crystal	space group	theory	wavelength of the dip in reflectivity [nm]	reflectance at the dip [%]
Sc4SnC2Te	P-6m2, #187	r²SCAN	730	47
FeAl3 (iron trialuminide)	Cmcm, #63	r²SCAN	690	40